{"compound": "Fe4Si3Ge", "space_group": "R3", "system": "neutral silicon on the iron site (SiFe) (next to 6 Fe, 1 Ge and 6 Si), 32-atom simulation cell, with respect to the elemental phases", "method": "r2SCAN+rVV10", "remark": "doubtful: it includes the strain energy of another functional's geometry", "E_form [eV]": 0.87}
{"compound": "antifluorite Na2Te", "system": "(111) facet, 8.2-Å-thick slab", "method": "DFT-r2SCAN", "calculated energy band gap [eV]": 2.89}